Calculated properties

the reactant complex of the gas-phase ligand exchange SiH3I + AlH3 → SiH4 + AlH2I, singlet by ωB97X-D3(BJ) => Al-I distance (bond that the reaction forms) 2.82 Å, Al-I Mayer bond order (bond that the reaction forms) 0.36